First-principles data

amorphous InGaZnO4 (cooled at 270 K/ps), In atom (with a share of the trapped electrons; neighbours O at 2.16, 2.19 and 2.19 Å; nearest metal In at 2.85 Å; 2.6 Å from the defect) at interstitial H (charge -1; as a hydroxyl; nearest metals Ga at 2.2 Å, In at 2.6 Å, In at 2.6 Å, Zn at 2.9 Å and In at 3.4 Å) | LAK ΔSCF on r2SCAN geometries (remark: not checked against measurements; a learned potential made the glass; it may ionize in a larger cell; metals trap two of the electrons, and in HSE06 such forms are almost never as stable as charge +1; without the cell's charged background, about 0.2 eV higher per unit of positive charge) | core-level In 3d binding-energy shift (relative to its element's mean in the defect-free film) 0.08 eV
a-Al2O3-coated a-In3GaZn2O8, In atom (bonded to 5 O at 2.06 to 2.38 Å; 3.8 Å from the defect's centre; 5.0 Å into the amorphous In3GaZn2O8 from the interface) at an O vacancy with added 2 H (charge +4; 2.0 Å into the amorphous In3GaZn2O8 from the interface) in a stack | HSE06 ΔSCF (remark: atoms' shifts narrowly missed their lab check; one small model of the interface; includes a wider rearrangement of the stack; the passivant doesn't stay bonded at the defect) | core-level In 3d binding-energy shift (relative to the mean line inside the amorphous In3GaZn2O8 without the defect) 1.35 eV
amorphous In-Ga-Zn oxide (In:Ga:Zn = 3:1:1), In atom (with a share of the trapped electrons; neighbours O at 2.14, 2.17, 2.20 and 2.34 Å; nearest metal Ga at 2.73 Å; 1.45 Å from the defect) at an O vacancy (charge 0; the missing O was bonded to 2 In, 1 Ga and 1 Zn; nearest metals In at 1.4 Å, Ga at 1.7 Å, Zn at 2.5 Å, In at 2.5 Å and In at 3.7 Å) | r2SCAN ΔSCF (remark: not checked against measurements; a learned potential made the glass) | core-level In 3d binding-energy shift (relative to its element's mean in the defect-free film) -0.20 eV
amorphous ternary oxide containing indium and gallium in a mole ratio of 3 to 1, In atom (with a share of the trapped electrons; neighbours O at 2.20, 2.24 and 2.30 Å; nearest metal In at 2.89 Å; 1.87 Å from the defect) at an O vacancy (charge 0; the missing O was bonded to 4 In; nearest metals In at 1.9 Å, In at 2.1 Å, In at 2.3 Å, In at 3.0 Å and Ga at 3.2 Å) | HSE06 ΔSCF on r2SCAN geometries (remark: not checked against measurements; a learned potential made the glass; it may ionize in a larger cell) | core-level In 3d binding-energy shift (relative to its element's mean in the defect-free film) -0.61 eV
amorphous In-Ga-Zn oxide (In:Ga:Zn = 1:2:1), In atom (with a share of the trapped electrons; neighbours O at 2.12, 2.16, 2.18 and 2.46 Å; nearest metal Ga at 2.67 Å; 1.44 Å from the defect) at an O vacancy (charge 0; the missing O was bonded to 1 In, 2 Ga and 1 Zn; nearest metals In at 1.4 Å, Ga at 1.8 Å, Zn at 2.5 Å, Ga at 2.5 Å and Ga at 3.5 Å) | LAK ΔSCF on r2SCAN geometries (remark: not checked against measurements; a learned potential made the glass) | core-level In 3d binding-energy shift (relative to its element's mean in the defect-free film) -0.09 eV
amorphous In-Ga-Zn oxide (In:Ga:Zn = 3:1:2), In atom (with a share of the trapped electrons; neighbours O at 2.10, 2.19, 2.22 and 2.34 Å; nearest metal In at 2.81 Å; 3.29 Å from the defect) at interstitial H (charge -1; as a hydroxyl; nearest metals In at 2.6 Å, In at 2.7 Å, In at 3.0 Å, In at 3.0 Å and In at 3.1 Å) | r2SCAN ΔSCF (remark: not checked against measurements; a learned potential made the glass; the structure isn't a minimum in HSE06; it may ionize in a larger cell; metals trap two of the electrons, and in HSE06 such forms are almost never as stable as charge +1; includes a lasting rearrangement of the glass; without the cell's charged background, about 0.2 eV higher per unit of positive charge) | core-level In 3d binding-energy shift (relative to its element's mean in the defect-free film) -0.73 eV
Al2O3-covered, indium-terminated InAs(001), In atom (bonded to 4 As at 2.63 to 2.64 Å; 6.7 Å into the InAs from the interface) in a stack | r2SCAN ΔSCF on HSE06 geometries (remark: atoms' shifts narrowly missed their lab check; one small model of the interface) | core-level In 3d binding-energy shift (relative to the mean line inside the InAs) 0.00 eV
amorphous In2O3, In atom (with a share of the trapped electrons; neighbours O at 2.11, 2.11, 2.17 and 2.22 Å; nearest metal In at 3.11 Å; 1.99 Å from the defect) at an O vacancy (charge 0; the missing O was bonded to 4 In; nearest metals In at 2.0 Å, In at 2.0 Å, In at 2.4 Å, In at 2.7 Å and In at 4.0 Å) | LAK ΔSCF on r2SCAN geometries (remark: not checked against measurements; a learned potential made the glass; it may ionize in a larger cell) | core-level In 3d binding-energy shift (relative to its element's mean in the defect-free film) -0.47 eV
amorphous InGaZnO_x (In/Ga/Zn molar ratio 2/1/2), In atom (with a share of the trapped electrons; neighbours O at 2.13, 2.21, 2.24, 2.26 and 2.33 Å; nearest metal In at 2.81 Å; 2.71 Å from the defect) at interstitial H (charge -1; as a hydroxyl; nearest metals Ga at 2.3 Å, In at 2.4 Å, Zn at 2.7 Å, In at 2.7 Å and Zn at 2.8 Å) | LAK ΔSCF on r2SCAN geometries (remark: not checked against measurements; a learned potential made the glass; it may ionize in a larger cell; metals trap two of the electrons, and in HSE06 such forms are almost never as stable as charge +1; without the cell's charged background, about 0.2 eV higher per unit of positive charge) | core-level In 3d binding-energy shift (relative to its element's mean in the defect-free film) -0.33 eV
amorphous InGaZnO_x (In/Ga/Zn molar ratio 10/1/1), In atom (neighbours O at 2.08, 2.13, 2.13 and 2.13 Å; H at 1.83 Å; nearest metal In at 3.07 Å; 1.83 Å from the defect) at an O vacancy holding one H (charge +1; as H on metal; the missing O was bonded to 3 In; nearest metals In at 2.0 Å, In at 2.3 Å, In at 2.4 Å, In at 3.1 Å and In at 3.6 Å) | r2SCAN ΔSCF (remark: not checked against measurements; a learned potential made the glass; without the cell's charged background, about 0.2 eV higher per unit of positive charge) | core-level In 3d binding-energy shift (relative to its element's mean in the defect-free film) 0.14 eV
amorphous InGaZnO_x (In/Ga/Zn molar ratio 4/2/3), metal with a share of the trapped electrons at interstitial H (charge -1; with two electrons trapped on metals) | r2SCAN ΔSCF (remark: not checked against measurements; a learned potential made the glass; without the cell's charged background, about 0.2 eV higher per unit of positive charge; most sites may ionize in a larger cell; some sites include a lasting rearrangement of the glass; most sites are probably less stable than at charge +1) | core-level In 3d binding-energy shift (relative to its element's mean in the defect-free film, mean over 28 sites where that is In) -0.48 eV | core-level In 3d binding-energy shift (relative to its element's mean in the defect-free film, lowest of 28 sites where that is In) -0.98 eV | core-level In 3d binding-energy shift (relative to its element's mean in the defect-free film, highest of 28 sites where that is In) 0.09 eV | core-level In 3d binding-energy shift (relative to its element's mean in the defect-free film, mean over the 8 sites where it's bonded to 3 O) -0.45 eV | core-level In 3d binding-energy shift (relative to its element's mean in the defect-free film, mean over the 15 sites where it's bonded to 4 O) -0.49 eV | core-level In 3d binding-energy shift (relative to its element's mean in the defect-free film, mean over the 5 sites where it's bonded to 5 O) -0.47 eV
amorphous InGaZnO_x (In/Ga/Zn molar ratio 3/2/1), In atom (neighbours O at 2.14, 2.16, 2.17 and 2.27 Å; H at 1.79 Å; nearest metal Ga at 2.98 Å; 1.79 Å from the defect) at an O vacancy holding two H (charge +2; as one H on metal and a hydroxyl; the missing O was bonded to 2 In and 1 Zn; nearest metals In at 1.9 Å, Zn at 2.3 Å, In at 2.6 Å, Ga at 2.9 Å and Ga at 3.3 Å) | HSE06 ΔSCF on r2SCAN geometries (remark: not checked against measurements; a learned potential made the glass; without the cell's charged background, about 0.2 eV higher per unit of positive charge) | core-level In 3d binding-energy shift (relative to its element's mean in the defect-free film) 0.62 eV
amorphous In-Zn oxide (In:Zn = 5:1), In atom (neighbours O at 2.09, 2.13, 2.18, 2.18 and 2.18 Å; H at 1.87 Å; nearest metal In at 3.13 Å; 1.87 Å from the defect) at an O vacancy holding one H (charge -1; as H on metal; the missing O was bonded to 3 In; nearest metals In at 1.9 Å, In at 2.0 Å, In at 2.4 Å, In at 2.7 Å and Zn at 4.0 Å) | r2SCAN ΔSCF (remark: not checked against measurements; a learned potential made the glass; the structure isn't a minimum in HSE06; it may ionize in a larger cell; metals trap two of the electrons, and in HSE06 such forms are almost never as stable as charge +1; without the cell's charged background, about 0.2 eV higher per unit of positive charge) | core-level In 3d binding-energy shift (relative to its element's mean in the defect-free film) -0.62 eV
amorphous InGaZnO_x (In/Ga/Zn molar ratio 4/1/1), In atom (with a share of the trapped electrons; neighbours O at 2.11, 2.14, 2.26 and 2.35 Å; H at 2.25 Å; nearest metal In at 2.90 Å; 1.99 Å from the defect) at an O vacancy holding one H (charge -1; as H on metal; the missing O was bonded to 4 In; nearest metals In at 1.8 Å, In at 2.0 Å, In at 2.6 Å, In at 2.8 Å and In at 3.4 Å) | r2SCAN ΔSCF (remark: not checked against measurements; a learned potential made the glass; it may ionize in a larger cell; metals trap two of the electrons, and in HSE06 such forms are almost never as stable as charge +1; without the cell's charged background, about 0.2 eV higher per unit of positive charge) | core-level In 3d binding-energy shift (relative to its element's mean in the defect-free film) -0.41 eV
amorphous InGaZnO_x (In/Ga/Zn molar ratio 5/1/3), metal with a share of the trapped electrons at an O vacancy (charge 0) | r2SCAN ΔSCF (remark: not checked against measurements; a learned potential made the glass; some sites may ionize in a larger cell; some sites aren't minima in HSE06) | core-level In 3d binding-energy shift (relative to its element's mean in the defect-free film, mean over the 6 sites where it's bonded to 5 O) -0.39 eV
amorphous In-Ga-Zn oxide (In:Ga:Zn = 2:2:1), In atom (with a share of the trapped electrons; neighbours O at 2.21, 2.21 and 2.26 Å; nearest metal In at 3.15 Å; 3.88 Å from the defect) at interstitial H (charge -1; as a hydroxyl; nearest metals In at 2.6 Å, In at 2.6 Å, In at 2.8 Å, Zn at 3.1 Å and In at 3.2 Å) | r2SCAN ΔSCF (remark: not checked against measurements; a learned potential made the glass; metals trap two of the electrons, and in HSE06 such forms are almost never as stable as charge +1; includes a lasting rearrangement of the glass; without the cell's charged background, about 0.2 eV higher per unit of positive charge) | core-level In 3d binding-energy shift (relative to its element's mean in the defect-free film) -0.22 eV